DFT (PBEsol) gives LuScInF7 in Amm2 (remark: doubtful: the cell and its end members may not have kept one structure) a ΔE$_{mix}$ vs. Cmmm Sc$_{2}$InF$_{7}$ and Cmmm Lu$_{2}$InF$_{7}$ of 7.965 meV atom⁻¹.